DFT results

Calculations on a F–F defect pair (F_C–F_i) in 4H-SiC (4H polytype, charge +1, spin 1/2, on the quasi-cubic site of C, about C1 symmetry, nucleus: F with 2 Si at 1.76 to 1.80 Å, part of the defect, 2.95 Å from the atom with the most spin) with DFT-HSE06 (remark: probably depends on the cell's size; in a test radical the isotropic part was over 25% off the all-electron value) yield an isotropic part of the fluorine-19 hyperfine coupling of 895 MHz and a ¹⁹F dipolar hyperfine coupling T (A∥ = A_iso + 2T) of -8.37 MHz.
Calculations on a F–H defect pair (F_O–H_i) in m-HfO2 (charge -1, spin 1/2, on the O site with 3 Hf at a mean 2.08 Å, about C1 symmetry, nucleus: F with 1 H at 2.14 Å and 3 Hf at 2.18 to 2.27 Å, part of the defect, 2.19 Å from the atom with the most spin) with DFT-HSE06 (remark: this charge is never the stable one; in a test radical the isotropic part was over 25% off the all-electron value) yield an isotropic part of the fluorine-19 hyperfine coupling of 13.2 MHz and a ¹⁹F dipolar hyperfine coupling T (A∥ = A_iso + 2T) of 4.91 MHz.
Calculations on F on O's site next to a vacancy of Al in alpha-Al2O3 (R-3c) (charge 0, spin 1, about C1 symmetry, nucleus: F with 3 Al at 1.85 to 2.06 Å, part of the defect, 3.1 Å from the atom with the most spin) with PBEsol on HSE06 geometries (remark: in a test radical the isotropic part was over 25% off the all-electron value) yield an isotropic part of the fluorine-19 hyperfine coupling of -2.81 MHz and a ¹⁹F dipolar hyperfine coupling T (A∥ = A_iso + 2T) of 2.03 MHz.
With r2SCAN on HSE06 geometries, we obtain for a F–H defect pair (F_i–H_i) in α-quartz SiO2 (charge +1, spin 1/2, about C1 symmetry, nucleus: F with 1 Si at 1.63 Å, part of the defect, 2.08 Å from the atom with the most spin) (remark: HSE06, which gave the structure, may spread the hole too far; in a test radical the isotropic part was over 25% off the all-electron value) an isotropic part of the fluorine-19 hyperfine coupling of 236 MHz and a ¹⁹F dipolar hyperfine coupling T (A∥ = A_iso + 2T) of 297 MHz.